Calculated properties

crystal; symmetry; case; theory; result
Li2ZnSiTe4; I-42m; temperature: 300, mass of: Li, mass: 107.9; Boltzmann equation in r2SCAN, with Li's mass set to 107.9; "share of the lattice thermal conductivity that is tunnelling between modes at 300 K by the Boltzmann equation in r2SCAN, with one element's mass changed 3.35 %; share of the heat-carrying phonons' scattering that is by four-phonon collisions at 300 K by the Boltzmann equation in r2SCAN, with one element's mass changed 13.3 %; free path beyond which half of the heat is carried at 300 K by the Boltzmann equation in r2SCAN, with one element's mass changed 64.7 nm; lattice thermal conductivity along a at 300 K by the Boltzmann equation in r2SCAN, with one element's mass changed 3.13 W/(m K); lattice thermal conductivity along b at 300 K by the Boltzmann equation in r2SCAN, with one element's mass changed 3.13 W/(m K); lattice thermal conductivity along c at 300 K by the Boltzmann equation in r2SCAN, with one element's mass changed 1.61 W/(m K)"
YCuSb2; #129; -; r2SCAN+rVV10; volume 22.5 Å³ per atom
chalcopyrite ZnSnP2; I-42d; (116) surface; r²SCAN; surface energy 0.91 J/m²
BiSc6Se5; #12; -; phonons alone in r2SCAN, at 300 K; mean free path of electrons at 300 K in r2SCAN 2.5 nm
Cu2Mg(PO4)2; P1; -; HSE06; "free path beyond which half of the heat is carried at 300 K by the Boltzmann equation in HSE06 49.0 nm; share of the heat-carrying phonons' scattering that is by four-phonon collisions at 300 K by the Boltzmann equation in HSE06 9.2 %"
Fe4AlGe; #216; double counting: fixed, bands: r2scan, kelvin: 600, wavelength: 5000; r2SCAN+DMFT at 600 K with a fixed double counting, paramagnetic, from the conductivity under 0.5 eV; plasma energy of the conductivity under 0.5 eV by DMFT 4.42 eV
wurtsalt ZnZrN2 (10-12) surface; #156; -; r2SCAN+rVV10; surface energy 1.66 J/m²
LaGaTeO6; #163; -; r²SCAN; volume 13.4 Å³ per atom
La2Cu4Zn5 (133) surface; #69; -; r²SCAN; work function 3.48 eV
LaNi4Pt; #65; -; r2SCAN, with independent particles; "film's extinction coefficient k at 365 nm 2.72; film's refractive index n at 365 nm 2.04"
Mn2Ge; #194; -; r²SCAN; "shear modulus 45 GPa; Young's modulus 115 GPa"
Ta5Se4; #87; -; r²SCAN; "shear modulus 57 GPa; Young's modulus 151 GPa"